Relaxed structures from a DFT study of a Si vacancy near the interface of SiO2 on Si0.5Ge0.5(001) strained to Si

They can include metastable forms and reference structures, such as a clean host or a free molecule. Learned potentials proposed many of the starting structures, and made any amorphous part.

A periodic cell (Ge88H12O138Si177, charge -1, net moment 1 μB), relaxed in HSE06:
415
Lattice="10.8886 10.8886 0 -10.8886 10.8886 0 0.5626 0.159 30.5215" pbc="T T T"
O 2.858 8.16 0.15
O -8.019 8.156 0.153
O -2.516 2.675 0.275
O -2.514 13.549 0.273
Si 1.696 7.079 0.605
Si -6.946 9.312 0.646
Si 3.937 9.313 0.641
Si -6.484 15.042 0.641
Si 4.411 15.048 0.637
Si 1.703 17.965 0.604
Si -9.56 12.107 0.714
Si 1.326 12.101 0.717
Si -3.377 7.343 0.803
Si -1.742 9.106 0.774
Si -3.602 12.418 0.78
Si 7.288 12.426 0.777
Si -3.378 18.227 0.778
Si -1.741 19.993 0.753
Si -1.443 3.784 0.86
Si -1.442 14.661 0.856
Si 2.814 5.403 1.886
Ge 5.624 8.219 1.948
Si 2.822 16.291 1.887
Si -2.569 5.491 2.037
Ge -5.265 8.222 1.97
Ge 0.138 8.22 1.99
Si -8.073 10.864 2.021
Si 2.809 10.86 2.025
Si -2.572 16.375 2.015
Ge 0.138 19.11 1.97
Si -2.603 10.819 2.146
Si 8.292 10.819 2.124
Ge -5.177 13.669 2.054
Ge 5.715 13.677 2.054
Ge 0.122 2.63 2.173
Ge 0.116 13.506 2.177
Ge -6.683 6.77 3.34
Ge 4.209 6.769 3.322
Si 1.546 4.076 3.401
Si -9.394 9.54 3.433
Ge -6.674 12.272 3.381
Ge 4.211 12.276 3.366
Si 1.548 14.959 3.385
Ge -1.173 17.677 3.438
Si -3.875 4.15 3.485
Ge -1.167 6.784 3.469
Si 1.495 9.538 3.452
Si 6.886 9.547 3.477
Si -4.009 9.553 3.509
Si -3.874 15.035 3.472
Ge -1.262 12.16 3.582
Ge 9.631 12.161 3.562
Si -8.027 8.172 4.773
Si -2.585 8.19 4.823
Si 2.886 8.172 4.772
Si 2.884 13.649 4.804
Si -8.002 13.651 4.816
Ge -5.326 16.321 4.828
Ge 0.189 16.271 4.836
Ge 5.558 16.317 4.849
Si -2.584 19.079 4.797
Si -2.568 2.761 4.866
Ge 0.194 5.379 4.88
Ge 0.153 10.806 4.942
Ge -5.359 10.902 4.901
Ge 5.537 10.898 4.857
Si -2.571 13.663 4.875
Ge 0.153 21.694 4.919
Ge -3.915 6.812 6.247
Ge 1.594 6.801 6.247
Si -6.751 9.515 6.242
Si 4.181 9.517 6.222
Ge -9.342 12.255 6.238
Ge 1.554 12.264 6.245
Ge 6.962 12.268 6.244
Si -6.685 14.981 6.243
Si 4.187 14.973 6.248
Ge -3.91 17.696 6.219
Ge 1.548 17.689 6.228
Si -1.217 4.049 6.277
Si -1.274 9.49 6.288
Ge -3.924 12.293 6.277
Si -1.218 14.978 6.255
Si -1.266 20.378 6.256
Si -2.579 5.394 7.637
Ge -5.327 8.208 7.646
Ge 0.153 8.164 7.648
Ge 5.637 8.248 7.637
Si 2.863 10.848 7.636
Si 8.271 10.832 7.63
Si -2.529 16.351 7.631
Ge 0.075 18.996 7.648
Ge 0.158 2.709 7.698
Si 2.914 5.423 7.685
Si -8.076 10.841 7.667
Si -2.592 10.87 7.666
Ge 0.152 13.642 7.663
Ge 5.581 13.648 7.651
Ge -5.3 13.691 7.686
Si 2.859 16.306 7.655
Ge -1.234 6.763 9.041
Si 1.528 9.52 9.044
Ge 4.21 12.224 9.031
Ge -6.711 12.253 9.02
Si -3.856 15.033 9.047
Si 1.446 20.365 9.034
Si 1.565 4.066 9.057
Ge 4.27 6.847 9.07
Si 7.162 9.38 9.093
Si -3.943 9.543 9.054
Ge 9.602 12.187 9.072
Ge -1.253 12.257 9.079
Si 1.501 15.005 9.063
Si 6.983 14.961 9.058
Ge 4.184 17.699 9.076
Ge -1.532 17.933 9.152
Si -2.594 8.166 10.398
Ge 5.648 10.805 10.387
Si 2.872 13.64 10.434
Ge 0.031 16.384 10.381
Ge 0.161 5.375 10.453
Si 2.876 8.213 10.458
Ge 0.151 10.845 10.464
Ge -5.336 10.895 10.45
Si -7.995 13.628 10.465
Si 8.291 13.615 10.48
Si -2.584 13.671 10.483
Ge 5.602 16.298 10.462
Ge -5.066 16.502 10.489
Si 2.809 19.089 10.463
Ge -0.072 21.509 10.487
Ge 1.558 6.776 11.843
Si 9.229 9.12 11.821
Si -1.285 9.487 11.8
Si -6.742 9.571 11.835
Si 4.207 9.583 11.837
Ge -9.412 12.143 11.806
Ge 1.572 12.243 11.849
Si -6.569 15.044 11.825
Ge 1.487 17.651 11.847
Si -1.231 4.056 11.861
Ge -3.887 6.802 11.862
Ge 6.902 12.247 11.877
Ge -3.97 12.299 11.875
Si -1.221 15.004 11.868
Si 4.207 14.958 11.853
Ge -3.512 18.033 11.886
Ge 0.168 2.691 13.223
Si 2.947 5.407 13.235
Ge 0.074 8.12 13.194
Ge -5.324 8.241 13.177
Ge 5.628 8.26 13.19
Si 8.18 10.733 13.185
Si -2.655 10.806 13.165
Ge 0.177 13.631 13.229
Si 2.895 16.296 13.243
Ge 0.004 18.986 13.221
Si -2.544 5.404 13.271
Si -8.051 10.872 13.304
Si 2.889 10.887 13.307
Si -2.512 16.346 13.308
Ge -5.328 13.705 13.362
Ge 5.544 13.667 13.354
Si 1.475 9.447 14.532
Ge -1.268 12.148 14.485
Ge 9.609 12.087 14.464
Si 1.434 20.321 14.534
Si 1.605 4.043 14.594
Ge 4.297 6.848 14.601
Si -3.981 9.533 14.636
Si 1.586 14.952 14.642
Ge 4.252 17.735 14.61
Ge -1.25 6.779 14.736
Si 6.863 9.558 14.727
Si 7.015 15.017 14.708
Si -3.863 15.058 14.721
Ge -6.737 12.288 14.791
Ge 4.163 12.286 14.832
Ge -1.223 17.643 14.833
Si 0.06 10.723 15.84
Si 2.818 8.165 15.944
Si 8.362 13.508 15.911
Si -2.511 13.555 15.934
Si 0.043 21.593 15.859
Ge 0.255 5.362 16.023
Si 2.782 19.046 15.956
Ge -5.067 5.705 16.094
Ge 5.825 5.715 16.119
Si -2.642 8.231 16.058
Si 8.239 8.23 16.094
Ge -5.277 10.882 16.139
Ge 0.265 16.239 16.121
Si 3.007 2.99 16.197
Ge 5.584 10.898 16.23
Si 3.006 13.886 16.216
O 1.07 0.864 16.584
O 1.092 11.749 16.589
Si -0.821 3.597 17.171
Si -0.812 14.469 17.244
Si 4.228 4.597 17.335
Si 1.829 6.564 17.343
Si -6.912 9.599 17.332
Si -1.461 9.753 17.326
Si 4.24 15.489 17.345
Si 3.951 9.589 17.386
Si 9.424 9.742 17.359
Si -3.578 12.06 17.378
Si 7.318 12.054 17.417
Si 1.843 17.453 17.4
Si 0.789 2.006 17.696
O 2.279 2.66 17.684
Si 0.807 12.875 17.716
O 2.29 13.542 17.707
Ge -3.949 7.177 17.764
Ge 6.931 7.182 17.793
O 3.062 5.628 17.883
O -2.476 10.939 17.866
O 8.42 10.934 17.906
O 3.099 16.534 17.917
H -7.816 10.558 18.024
H 3.012 10.506 18.087
H -1.276 4.022 18.507
O 1.095 7.203 18.649
O -0.899 8.959 18.649
O -5.879 14.854 18.618
H -1.249 14.855 18.598
O 5.038 14.852 18.614
O -4.077 12.906 18.683
O 6.854 12.918 18.721
O 1.114 18.086 18.712
O -0.887 19.839 18.678
Si 5.324 8.547 18.909
Si -5.557 8.553 18.875
O 0.317 1.251 19.046
O 0.349 12.099 19.059
O -3.332 4.488 19.435
Si -0.245 7.678 19.401
Si -4.566 14.29 19.36
Si 6.341 14.299 19.378
O -3.346 15.365 19.415
Si -0.247 18.552 19.433
O -1.285 6.426 19.465
O -1.29 17.3 19.47
Si -2.864 6.039 19.653
O -4.958 9.846 19.717
O 5.924 9.845 19.743
Si -2.872 16.913 19.654
O -6.132 7.537 20.037
O 4.76 7.53 20.074
Si 0.041 1.255 20.629
Si 0.057 12.136 20.639
O 0.193 8.163 20.881
O -5.032 13.985 20.861
O 5.854 13.998 20.873
O 0.162 19.033 20.922
O -1.53 12.074 21.006
O 9.345 12.089 21.011
O 0.684 2.612 21.189
O -3.119 6.335 21.246
Si -5.232 10.404 21.215
Si 5.645 10.414 21.235
O -10.183 10.786 21.228
O 0.684 13.508 21.182
O -3.131 17.204 21.246
O 0.728 10.793 21.263
O -6.222 11.672 21.288
O 4.655 11.684 21.295
O -7.615 13.853 21.517
O 3.27 13.871 21.519
Si -6.306 7.675 21.642
Si 4.584 7.681 21.677
Si -6.156 13.228 21.728
Si 4.727 13.24 21.734
O -3.824 10.882 21.82
O 7.049 10.903 21.838
O 1.618 4.968 21.921
Si 0.07 9.439 21.861
O 1.605 15.867 21.92
Si 0.05 20.337 21.866
O 3.064 7.274 22.039
O 3.061 18.164 22.008
Si 1.804 3.348 22.076
O -5.932 9.201 22.052
O 4.944 9.214 22.077
O -1.511 9.705 22.109
O 9.36 9.721 22.118
Si -2.273 11.13 22.105
Si 8.603 11.149 22.113
Si 1.797 14.248 22.074
O -5.342 6.683 22.466
O 5.558 6.703 22.506
Si -3.848 6.118 22.679
Si -3.841 17.006 22.69
Si 2.349 6.073 22.846
Si 2.343 16.978 22.834
O -3.888 4.562 23.144
O -3.891 15.449 23.15
O 0.799 9.141 23.26
O -5.653 13.414 23.256
O 5.227 13.424 23.263
O 0.784 20.067 23.269
O 1.549 2.824 23.578
O 3.491 5.247 23.637
O -2.138 11.817 23.552
O 8.744 11.837 23.558
O 1.54 13.721 23.574
O 3.481 16.154 23.633
O 1.347 6.684 23.947
O -3.156 6.963 23.876
O 1.348 17.605 23.931
O -3.12 17.845 23.873
Si -4.667 14.383 24.098
Si 6.218 14.393 24.099
H 1.989 3.24 24.323
H 1.981 14.137 24.32
Si 0.679 8.064 24.451
Si 0.685 18.98 24.453
O -0.854 7.762 24.77
O -0.839 18.668 24.802
O -3.657 13.444 24.931
O 7.22 13.452 24.942
Si -2.776 12.09 25
Si 8.104 12.1 25.007
Si 3.941 5.109 25.169
Si -2.287 7.226 25.213
O -5.54 15.222 25.172
O 5.346 15.242 25.165
Si 3.932 16.008 25.164
Si -2.274 18.118 25.223
O -3.683 10.809 25.442
O 7.203 10.812 25.445
O 2.759 4.213 25.831
O 4.082 6.561 25.841
O 1.386 8.636 25.765
O 2.756 15.1 25.821
O 4.067 17.457 25.845
O 1.412 19.55 25.758
O -2.134 5.826 26.027
O -1.544 12.337 26.013
O 9.338 12.343 26.02
O -2.124 16.718 26.036
O -2.922 8.371 26.174
O 7.96 8.371 26.175
O -5.436 8.83 26.219
O 5.449 8.832 26.227
Si -3.995 9.559 26.432
Si 6.891 9.561 26.436
H -8.028 10.628 26.402
H 2.837 10.608 26.391
O 0.789 2.676 26.675
O 0.791 13.558 26.675
Si -6.326 7.664 26.927
Si 4.563 7.659 26.928
Si 2.152 9.433 26.94
Si -8.719 9.453 26.942
Si -0.709 2.236 27.148
Si 2.06 3.559 27.132
Si -0.707 13.117 27.145
Si 2.06 14.447 27.125
O -1.495 3.619 27.487
Si -1.881 5.199 27.498
O 3.258 8.39 27.549
O -1.493 14.501 27.486
Si -1.881 16.081 27.504
O -7.622 8.404 27.555
O -7.727 13.512 27.843
O 3.165 13.519 27.84
O -3.967 10.178 27.933
O 6.919 10.18 27.937
O -5.558 15.049 27.932
O 5.339 15.053 27.928
O -5.455 6.844 28.028
O 5.431 6.84 28.032
O 1.645 4.758 28.116
O 1.085 9.928 28.053
O 1.642 15.648 28.104
O 1.099 20.837 28.051
O -0.662 6.039 28.185
O -0.668 16.918 28.205
O -3.248 5.376 28.334
O -5.478 12.354 28.29
O 5.41 12.358 28.282
O -3.254 16.252 28.333
O -0.527 12.055 28.362
O 10.365 12.066 28.365
Si -6.286 13.727 28.538
Si 4.606 13.733 28.534
Si -4.835 16.345 28.609
Si 6.058 16.351 28.605
Si -4.708 11.122 29.02
Si 6.176 11.128 29.019
Si 0.604 5.535 29.071
Si 0.14 10.751 29.076
Si 11.033 10.76 29.075
Si 0.608 16.413 29.076
O -0.965 9.745 29.714
O 9.927 9.744 29.694
O 1.432 6.716 29.795
O -5.768 10.214 29.84
O 5.11 10.226 29.838
O 1.442 17.592 29.797
H -3.106 7.257 29.896
H -3.107 18.146 29.87
O -3.614 11.792 29.991
O 7.267 11.805 29.988
O 0.009 4.492 30.134
O -6.464 14.054 30.112
O 4.43 14.06 30.108
O 0.027 15.358 30.136
H 2.493 2.258 30.24
O 5.786 5.386 30.21
O 5.79 16.281 30.206
H 2.5 13.151 30.257
O -9.92 11.22 30.378
O 0.978 11.216 30.368

A periodic cell (Ge88H12O138Si177, charge -2), relaxed in HSE06:
415
Lattice="10.8886 10.8886 0 -10.8886 10.8886 0 0.5626 0.159 30.5215" pbc="T T T"
O -8.014 8.173 0.162
O 2.881 8.173 0.158
O -2.501 2.682 0.287
O -2.508 13.576 0.282
Si 1.721 7.093 0.625
Si 4.422 15.054 0.65
Si 1.71 17.98 0.615
Si -6.939 9.328 0.657
Si 3.955 9.328 0.658
Si -9.543 12.125 0.724
Si 1.342 12.123 0.734
Si -6.454 15.068 0.655
Si -3.347 7.371 0.809
Si -1.709 9.14 0.798
Si -3.591 12.446 0.803
Si 7.302 12.434 0.79
Si -3.362 18.245 0.803
Si -1.724 20.009 0.776
Si -1.428 3.792 0.874
Si -1.438 14.685 0.876
Si 2.848 5.427 1.912
Si 2.829 16.302 1.895
Si -2.551 5.509 2.039
Ge -5.247 8.24 1.968
Ge 0.172 8.242 2.01
Ge 5.643 8.239 1.974
Si -8.063 10.882 2.037
Si 2.824 10.875 2.04
Si -2.557 16.399 2.048
Ge 0.152 19.125 1.994
Si 8.306 10.834 2.148
Ge -5.153 13.705 2.085
Ge 5.728 13.684 2.068
Ge 0.136 2.638 2.191
Si -2.582 10.854 2.167
Ge 0.12 13.522 2.189
Ge -6.666 6.785 3.335
Si 1.567 4.094 3.408
Ge 4.242 6.793 3.367
Ge -6.659 12.297 3.388
Ge 4.226 12.283 3.389
Si 1.55 14.975 3.402
Si -3.858 4.165 3.489
Ge -1.15 6.807 3.469
Si -9.384 9.56 3.457
Si -3.991 9.572 3.506
Si 1.534 9.552 3.486
Si 6.905 9.564 3.509
Si -3.855 15.072 3.518
Ge -1.159 17.7 3.474
Ge -1.255 12.204 3.618
Ge 9.648 12.173 3.588
Ge -5.319 5.443 4.848
Si -8.001 8.189 4.774
Si -2.574 8.205 4.823
Si 2.938 8.2 4.831
Si -7.98 13.677 4.825
Si 2.891 13.662 4.813
Si -2.561 19.108 4.842
Si -2.555 2.781 4.877
Ge 0.213 5.409 4.874
Ge 0.16 10.819 4.947
Ge -5.332 10.924 4.895
Ge 5.554 10.911 4.891
Si -2.548 13.717 4.931
Ge 0.198 16.288 4.87
Ge -5.284 16.367 4.899
Ge 0.164 21.707 4.959
Ge -3.905 6.827 6.246
Si -6.719 9.536 6.231
Ge -9.316 12.284 6.248
Ge 1.559 12.271 6.247
Si 4.199 14.987 6.248
Ge 1.581 17.708 6.234
Si -1.199 4.085 6.267
Ge 1.608 6.818 6.258
Si -1.266 9.502 6.292
Si 4.252 9.525 6.314
Ge -3.908 12.31 6.284
Ge 6.98 12.289 6.264
Si -6.665 15.003 6.265
Si -1.212 15.047 6.343
Ge -3.861 17.75 6.313
Si -1.256 20.397 6.318
Si -2.574 5.406 7.636
Ge -5.317 8.218 7.645
Si 2.859 10.858 7.65
Ge 0.182 2.765 7.68
Si 2.93 5.452 7.697
Ge 0.155 8.171 7.654
Si -8.022 10.871 7.653
Si -2.585 10.878 7.671
Si 8.299 10.897 7.681
Ge 0.164 13.643 7.677
Ge -5.268 13.712 7.695
Ge 5.583 13.666 7.658
Si 2.878 16.314 7.662
Ge 0.154 19.037 7.669
Ge 5.735 8.289 7.796
Si -2.491 16.447 7.782
Ge -1.231 6.767 9.046
Ge -6.681 12.276 9.024
Ge 4.171 12.267 9.027
Si 1.502 20.438 9.03
Si 1.584 4.09 9.063
Ge 4.276 6.851 9.107
Si -3.936 9.55 9.057
Si 1.524 9.524 9.053
Ge 9.673 12.247 9.07
Ge -1.251 12.261 9.09
Si -3.855 15.048 9.087
Si 1.536 14.984 9.064
Si 6.991 14.973 9.061
Ge 4.192 17.714 9.08
Si 7.178 9.595 9.29
Ge -1.269 17.939 9.31
Si -2.593 8.168 10.401
Ge 5.554 10.917 10.44
Ge 0.149 16.315 10.447
Ge 0.155 5.373 10.459
Si 2.861 8.216 10.474
Ge 0.145 10.844 10.475
Ge -5.332 10.893 10.457
Si -8.017 13.604 10.464
Si 2.868 13.645 10.451
Si 8.29 13.616 10.473
Si -2.579 13.669 10.5
Ge 5.603 16.303 10.461
Ge -5.155 16.418 10.533
Si 2.808 19.095 10.459
Ge -0.097 21.486 10.465
Si 8.821 8.873 11.108
Si -1.291 9.484 11.81
Si -6.745 9.566 11.834
Ge -9.43 12.11 11.76
Si -6.629 14.987 11.842
Si -1.236 4.043 11.861
Ge -3.886 6.803 11.863
Ge 1.544 6.77 11.854
Si 4.18 9.583 11.859
Ge 1.561 12.242 11.862
Ge -3.972 12.295 11.884
Ge 6.9 12.271 11.906
Si -1.224 14.999 11.888
Si 4.205 14.967 11.854
Ge 1.504 17.685 11.9
Ge -3.673 17.908 11.889
Si 8.171 10.532 12.92
Ge -0.199 19.063 12.975
Ge 0.144 2.631 13.197
Si 2.9 5.37 13.246
Ge 0.061 8.111 13.206
Ge -5.327 8.235 13.177
Ge 5.554 8.201 13.201
Si -2.662 10.801 13.175
Ge 0.167 13.624 13.248
Si -2.551 5.394 13.264
Si -8.095 10.84 13.287
Si 2.863 10.88 13.326
Si -2.56 16.319 13.313
Si 2.908 16.301 13.254
Ge -5.358 13.671 13.373
Ge 5.526 13.681 13.359
Ge 9.562 11.923 14.293
Si 1.341 20.24 14.411
Ge -1.277 12.138 14.501
Si 1.557 3.997 14.586
Ge 4.228 6.817 14.62
Si 1.453 9.436 14.553
Si -3.99 9.526 14.642
Si 6.877 9.526 14.631
Si 1.588 14.952 14.642
Ge 4.266 17.722 14.62
Ge -1.264 6.762 14.74
Si -3.885 15.018 14.727
Si 7.009 15.003 14.697
Ge -1.219 17.678 14.741
Ge -6.773 12.245 14.782
Ge 4.154 12.281 14.831
Si 8.356 13.399 15.766
Si 0.01 21.531 15.784
Si 0.041 10.713 15.858
Si 2.73 19.034 15.889
Ge 0.222 5.324 16.026
Si 2.774 8.136 15.969
Si 8.219 8.204 16.041
Si -2.536 13.53 15.952
Ge -5.057 5.687 16.105
Ge 5.791 5.687 16.111
Si -2.651 8.219 16.06
Ge -5.303 10.861 16.144
Ge 0.229 16.253 16.075
Si 2.977 2.956 16.18
Ge 5.595 10.853 16.164
Si 3.001 13.88 16.219
O 1.014 0.823 16.519
O 1.078 11.74 16.601
Si -0.877 3.515 17.081
Si -0.824 14.478 17.222
Si 4.2 4.56 17.328
Si -6.963 9.568 17.297
Si -1.475 9.734 17.338
Si 9.395 9.718 17.31
Si 7.31 12.031 17.346
Si 4.228 15.489 17.345
Si 1.797 6.523 17.358
Si 3.956 9.574 17.359
Si -3.598 12.031 17.393
Si 1.818 17.447 17.358
Si 0.745 1.955 17.642
O 2.236 2.602 17.654
Si 0.791 12.884 17.709
O 2.278 13.541 17.71
Ge -3.965 7.176 17.77
Ge 6.916 7.169 17.761
O 3.033 5.585 17.888
O -2.502 10.905 17.89
O 8.408 10.921 17.872
O 3.079 16.539 17.89
H -7.849 10.533 18.004
H 3.042 10.522 18.052
H -1.44 3.902 18.388
O 6.848 12.944 18.622
O -5.906 14.811 18.611
H -1.248 14.869 18.58
O 5.008 14.869 18.639
O -0.916 19.824 18.641
O 1.081 7.161 18.676
O -0.91 8.932 18.659
O -4.091 12.88 18.702
O 1.096 18.082 18.678
Si -5.599 8.541 18.854
Si 5.321 8.536 18.892
O 0.287 1.222 19.012
O 0.328 12.117 19.059
Si 6.33 14.286 19.348
Si -0.262 7.649 19.41
Si -4.583 14.274 19.354
O -3.369 15.355 19.398
Si -0.267 18.545 19.394
O -3.354 4.486 19.451
O -1.299 6.395 19.468
O -1.305 17.288 19.452
Si -2.889 16.904 19.628
Si -2.883 6.034 19.655
O -5.016 9.847 19.694
O 5.917 9.829 19.741
O -6.152 7.527 20.034
O 4.75 7.519 20.061
Si 0.032 1.242 20.596
Si 0.049 12.129 20.637
O 5.873 13.92 20.841
O 0.166 8.139 20.894
O -5.041 13.988 20.865
O 0.146 19.028 20.886
O -1.538 12.071 21.01
O 9.339 12.082 21.001
O 0.687 2.597 21.154
Si -5.254 10.399 21.197
Si 5.643 10.389 21.235
O -10.19 10.776 21.203
O 0.714 10.774 21.241
O 0.689 13.484 21.206
O -3.136 17.189 21.229
O -3.126 6.346 21.251
O 4.636 11.647 21.317
O -6.233 11.674 21.297
O -7.621 13.854 21.529
O 3.283 13.863 21.503
Si -6.319 7.671 21.637
Si 4.581 7.658 21.664
Si -6.161 13.229 21.732
Si 4.731 13.211 21.72
O -3.834 10.863 21.789
O 7.045 10.893 21.834
Si 0.045 20.325 21.836
O 1.602 4.959 21.917
Si 0.056 9.428 21.856
O 1.608 15.846 21.933
O 3.059 7.26 22.031
O -5.949 9.198 22.044
O 3.051 18.155 22.011
Si 1.786 3.338 22.061
O 4.958 9.183 22.081
O -1.521 9.703 22.119
O 9.358 9.714 22.107
Si -2.29 11.125 22.097
Si 8.601 11.141 22.103
Si 1.814 14.229 22.077
O -5.351 6.688 22.469
O 5.548 6.668 22.489
Si -3.857 6.125 22.68
Si -3.842 16.993 22.673
Si 2.335 6.066 22.838
Si 2.339 16.967 22.839
O -3.897 4.564 23.132
O -3.879 15.439 23.148
O 5.23 13.42 23.249
O 0.788 20.051 23.236
O 0.794 9.144 23.255
O -5.653 13.414 23.261
O -2.172 11.818 23.545
O 1.513 2.814 23.563
O 3.473 5.242 23.639
O 8.748 11.827 23.551
O 1.585 13.698 23.583
O 3.481 16.153 23.642
O 1.331 6.682 23.936
O -3.17 6.958 23.891
O 1.339 17.595 23.933
O -3.131 17.841 23.86
Si -4.666 14.385 24.099
Si 6.217 14.389 24.086
H 1.959 3.228 24.306
H 2.016 14.129 24.324
Si 0.671 8.065 24.443
Si 0.68 18.98 24.434
O -0.864 7.774 24.764
O -0.849 18.683 24.777
O -3.662 13.45 24.946
O 7.227 13.454 24.926
Si -2.778 12.099 25.003
Si 8.115 12.105 25
Si 3.939 5.116 25.166
Si -2.291 7.232 25.22
O -5.539 15.234 25.165
O 5.348 15.231 25.162
Si 3.944 16.013 25.169
Si -2.278 18.123 25.205
O -3.676 10.818 25.464
O 7.214 10.822 25.453
O 1.404 19.558 25.738
O 2.766 4.22 25.841
O 4.087 6.573 25.831
O 1.383 8.629 25.758
O 2.765 15.122 25.843
O 4.099 17.465 25.84
O -2.12 5.838 26.04
O -1.529 12.353 25.997
O 9.35 12.364 26.009
O -2.112 16.727 26.024
O -2.924 8.376 26.186
O 7.955 8.372 26.163
O 5.449 8.848 26.23
O -5.433 8.85 26.249
Si 6.896 9.569 26.438
H -8.028 10.623 26.398
H 2.833 10.605 26.371
Si -3.987 9.57 26.456
O 0.801 2.685 26.691
O 0.804 13.573 26.683
Si -6.322 7.67 26.936
Si 4.565 7.669 26.923
Si -8.728 9.45 26.932
Si 2.149 9.434 26.93
Si -0.702 2.246 27.149
Si 2.072 3.572 27.146
Si -0.699 13.13 27.139
Si 2.074 14.458 27.142
O -1.485 3.631 27.494
Si -1.87 5.211 27.512
O -7.636 8.395 27.545
O 3.256 8.395 27.542
O -1.489 14.513 27.477
Si -1.868 16.095 27.495
O 3.182 13.524 27.846
O 6.931 10.182 27.942
O -7.713 13.531 27.863
O -5.539 15.062 27.937
O 5.353 15.062 27.933
O -5.456 6.851 28.041
O 5.436 6.851 28.026
O 1.082 9.937 28.038
O -3.95 10.193 27.956
O 1.088 20.835 28.038
O 1.655 4.774 28.123
O 1.658 15.647 28.136
O -0.651 6.048 28.206
O -0.647 16.927 28.189
O -3.239 5.39 28.343
O -5.464 12.37 28.299
O 5.43 12.365 28.287
O -3.239 16.278 28.325
O -0.525 12.067 28.354
O 10.362 12.067 28.361
Si 4.625 13.74 28.54
Si -6.268 13.745 28.553
Si -4.82 16.363 28.609
Si 6.066 16.361 28.617
Si -4.699 11.139 29.039
Si 6.195 11.135 29.028
Si 0.619 5.543 29.09
Si 0.159 10.773 29.073
Si 11.044 10.77 29.075
Si 0.616 16.43 29.086
O -0.938 9.776 29.735
O 9.946 9.763 29.717
O 1.45 6.719 29.82
O -5.768 10.232 29.847
O 1.446 17.615 29.803
H -3.065 7.291 29.897
O 5.131 10.236 29.852
H -3.088 18.158 29.895
O -3.617 11.815 30.019
O 7.288 11.812 29.994
O 0.027 4.49 30.144
O -6.432 14.076 30.127
O 4.455 14.066 30.113
O 5.807 5.409 30.21
O 0.018 15.393 30.15
O 5.801 16.29 30.217
H 2.521 2.295 30.273
O 1.026 11.252 30.337
H 2.528 13.199 30.306
O -9.879 11.246 30.352
